Calculated properties

According to GGA-PBEsol, lead metastannate (space group I4/m) (-3% biaxial strain in the (001) plane) has an elastic strain energy of 5.916 meV atom⁻¹ and an average in-plane stress (tensile positive) of -1.618 GPa.

According to GGA-PBE, Ba2LaCu3O7 (space group Pmmm) (-3% uniaxial strain along [001]) has an elastic strain energy of 5.360 meV atom⁻¹ and a uniaxial normal stress (compression negative) of -4.006 GPa.

According to DFT-LDA, C (space group R-3m) (+1.6% biaxial strain in the (0001) plane) has an elastic strain energy of 17.13 meV atom⁻¹ and an average in-plane stress (tensile positive) of 18.58 GPa.

At the GGA-PBEsol level, Na6SiWO8 (space group P2) (+1% biaxial strain in the (100) plane, other dimensions held) shows an elastic strain energy of 1.078 meV atom⁻¹ and an average in-plane stress (tensile positive) of 1.437 GPa.

According to GFN1-xTB (tight binding), anatase titanium(IV) oxide (space group I41/amd) (-1.2% uniaxial strain along [001]) has an elastic strain energy of 0.322 meV atom⁻¹ and a uniaxial normal stress (compression negative) of -0.806 GPa.

At the r2SCAN meta-GGA level, enargite Cu3AsS4 (+1.6% biaxial strain in the (001) plane) shows an elastic strain energy of 4.313 meV atom⁻¹ and an average in-plane stress (tensile positive) of 2.542 GPa.

According to GGA-PBE, carborundum (space group Amm2) (+3% biaxial strain in the (001) plane) has an elastic strain energy of 22.13 meV atom⁻¹ and an average in-plane stress (tensile positive) of 10.09 GPa.

At the GGA-PBE level, GeSi2O6 (space group C2) (-0.8% uniaxial strain along [001]) shows an elastic strain energy of 0.316 meV atom⁻¹ and a uniaxial normal stress (compression negative) of -0.685 GPa.

At the PET-OMat-S (machine-learned potential) level, Sn6Cu5Co (space group P-3m1) (+1% uniaxial strain along [1-100]) shows an elastic strain energy of 0.370 meV atom⁻¹ and a uniaxial normal stress (compression negative) of 0.612 GPa.

At the optB88-vdW level, Pb2TiHfO6 (space group Pmm2) (-1% biaxial strain in the (001) plane) shows an elastic strain energy of 1.977 meV atom⁻¹ and an average in-plane stress (tensile positive) of -2.264 GPa.

At the PBE+D3(BJ) level, BiSb3Se2Te3S (space group Cm) (+1.2% shear strain between [010] and [100]) shows an elastic strain energy of 0.339 meV atom⁻¹ and a σ_shear of 0.311 GPa.

According to r2SCAN meta-GGA, PbGeC2 (space group P-4m2) (+2% uniaxial strain along [110]) has an elastic strain energy of 3.194 meV atom⁻¹ and a uniaxial normal stress (compression negative) of 3.523 GPa.

According to r2SCAN meta-GGA, pyrite-type ruthenium(IV) sulfide (space group Pa-3) (+0.75% biaxial strain in the (001) plane) has an elastic strain energy of 2.198 meV atom⁻¹ and an average in-plane stress (tensile positive) of 3.370 GPa.

According to PET-OMat-S (machine-learned potential), ordered Sn0.5Ge0.5Te (space group R-3m) (+1% uniaxial strain along [11-20]) has an elastic strain energy of 0.402 meV atom⁻¹ and a uniaxial normal stress (compression negative) of 0.448 GPa.

According to PBEsol0, NbMnCoAl (space group F-43m) (-0.5% biaxial strain in the (001) plane) (remark: doubtful: it includes the strain energy of another functional's geometry) has an elastic strain energy of -1.782 meV atom⁻¹.

At the MACE-MPA-0 (machine-learned potential) level, Zr3TiO8 (space group C222) (-2.25% biaxial strain in the (100) plane) shows an elastic strain energy of 8.428 meV atom⁻¹ and an average in-plane stress (tensile positive) of -4.291 GPa.

At the GFN1-xTB (tight binding) level, ordered Al0.5Ga1.5O3 (space group R3) (+1.5% biaxial strain in the (0001) plane) shows an elastic strain energy of 4.224 meV atom⁻¹ and an average in-plane stress (tensile positive) of 4.307 GPa.

At the GGA-PBE level, Ga4P2AsSb (space group Cm) (+1.5% shear strain between [100] and [010]) shows an elastic strain energy of 0.533 meV atom⁻¹ and a σ_shear of 0.490 GPa.

At the MACE-MPA-0+D3(BJ) (machine-learned potential) level, alpha-dirhodium trioxide (+0.5% biaxial strain in the (10-10) plane) shows an elastic strain energy of 0.501 meV atom⁻¹ and an average in-plane stress (tensile positive) of 1.476 GPa.

At the MACE-MPA-0 (machine-learned potential) level, HfTiSi4 (space group F222) (+2% uniaxial strain along [001]) shows an elastic strain energy of 5.836 meV atom⁻¹ and a uniaxial normal stress (compression negative) of 6.063 GPa.

According to WC, In3ScO6 (space group R3) (+3% biaxial strain in the (0001) plane) has an elastic strain energy of 21.73 meV atom⁻¹ and an average in-plane stress (tensile positive) of 8.964 GPa.

At the SevenNet-l3i5 (machine-learned potential) level, Na3As-type trisodium antimonide (+1.2% biaxial strain in the (11-20) plane) shows an elastic strain energy of 0.926 meV atom⁻¹ and an average in-plane stress (tensile positive) of 0.402 GPa.

At the CHGNet 0.3.0+D3(BJ) (machine-learned potential) level, strontium aluminum niobate (space group P4/mmm) (-0.8% biaxial strain in the (001) plane) shows an elastic strain energy of 1.931 meV atom⁻¹ and an average in-plane stress (tensile positive) of -3.184 GPa.

At the PET-MAD-S 1.6 (machine-learned potential) level, Al4CuRu (space group P21/m) (-1.5% uniaxial strain along [001]) shows an elastic strain energy of 1.710 meV atom⁻¹ and a uniaxial normal stress (compression negative) of -2.103 GPa.

At the WC level, δ-tungsten mononitride (space group P-6m2) (+1% biaxial strain in the (0001) plane) (remark: doubtful) shows an elastic strain energy of 3.610 meV atom⁻¹.

According to GGA-PBEsol, Ga4Fe6Li (space group R-3m) (-4.5% biaxial strain in the (0001) plane) (remark: doubtful) has an elastic strain energy of 72.72 meV atom⁻¹.

According to PET-MAD-S 1.6+D3(BJ) (machine-learned potential), ferroelectric lithium metaniobate (+1.2% uniaxial strain along [0001]) has an elastic strain energy of 0.932 meV atom⁻¹ and a uniaxial normal stress (compression negative) of 2.374 GPa.

At the MACE-MPA-0 (machine-learned potential) level, MoSnMn2O7 (space group Cm) (-1% biaxial strain in the (001) plane) (remark: doubtful: it relaxed to a cell whose proportions differ from the given one's by over 8%) shows an elastic strain energy of 1.519 meV atom⁻¹ and an average in-plane stress (tensile positive) of -1.527 GPa.

At the MACE-MPA-0 (machine-learned potential) level, K3Sb2Cl9 (space group P321) (+3% biaxial strain in the (0001) plane, other dimensions held) shows an elastic strain energy of 3.707 meV atom⁻¹ and an average in-plane stress (tensile positive) of 0.539 GPa.

At the r2SCAN meta-GGA level, ordered Ge0.75Si0.25 (space group P-6m2) (-1% uniaxial strain along [0001]) shows an elastic strain energy of 1.432 meV atom⁻¹ and a uniaxial normal stress (compression negative) of -1.902 GPa.

At the GGA-PBEsol level, willemite-II trisilicon tetranitride (space group I-43d) (+2% biaxial strain in the (001) plane) shows an elastic strain energy of 8.473 meV atom⁻¹ and an average in-plane stress (tensile positive) of 7.223 GPa.

According to PET-OMAD-S (machine-learned potential), ordered Sn0.25Si0.75C (space group P3m1) (+3% biaxial strain in the (0001) plane) has an elastic strain energy of 28.60 meV atom⁻¹ and an average in-plane stress (tensile positive) of 12.24 GPa.